formula	symmetry	case	functional	electronic density of states near the Fermi level (within about 0.2 eV) [states/eV per atom]	mean magnitude of the group velocity on the Fermi surface [10⁵ m/s]	free-carrier plasma energy averaged over all directions [eV]	product of resistivity and electron mean free path, averaged over directions [10⁻¹⁶ Ω m²]
LaMg	Imma	in the LaIn lattice	r2SCAN	1.001	3.042	3.350	16.75